DFT results

## isolated Pd atom adsorbed on diamond(111) capped by a full monolayer of H, one per top C atom
transition-state theory on HSE06//r2SCAN+rVV10 with r2SCAN+rVV10's prefactor results
remark: the same calculation in r2SCAN+rVV10 missed its lab check on barriers; only a scale, as the barrier is under 3 kT
Γ_hop per path in the easiest direction at 25 °C: 2.7e+11 s⁻¹
Γ_hop per path in the easiest direction at 100 °C: 3.5e+11 s⁻¹
Γ_hop per path in the easiest direction at 250 °C: 4.7e+11 s⁻¹
Γ_hop per path in the easiest direction at 400 °C: 5.6e+11 s⁻¹

## Rh adatom on Pt(100)
transition-state theory on r2SCAN+rVV10 results
remark: this method missed its lab check on barriers; functionals disagree on its spin
Γ_hop per path in the easiest direction at 25 °C: 1e-07 s⁻¹
Γ_hop per path in the easiest direction at 100 °C: 0.00085 s⁻¹
Γ_hop per path in the easiest direction at 250 °C: 25 s⁻¹
Γ_hop per path in the easiest direction at 400 °C: 7400 s⁻¹

## Hf adatom on W(110)
transition-state theory on PBEsol with r2SCAN+rVV10's prefactor results
remark: the same calculation in r2SCAN+rVV10 missed its lab check on barriers
Γ_hop per path in the easiest direction at 25 °C: 1500 s⁻¹
Γ_hop per path in the easiest direction at 100 °C: 93000 s⁻¹
Γ_hop per path in the easiest direction at 250 °C: 1e+07 s⁻¹
Γ_hop per path in the easiest direction at 400 °C: 1.4e+08 s⁻¹

## one Co atom adsorbed on two Ta monolayers grown pseudomorphically on Mo(110)
transition-state theory on PBEsol with r2SCAN+rVV10's prefactor results
remark: not checked against measurements; functionals disagree on its spin; the added element's arrangement is assumed
Γ_hop per path in the easiest direction at 25 °C: 900 s⁻¹
Γ_hop per path in the easiest direction at 100 °C: 69000 s⁻¹
Γ_hop per path in the easiest direction at 250 °C: 9.7e+06 s⁻¹
Γ_hop per path in the easiest direction at 400 °C: 1.5e+08 s⁻¹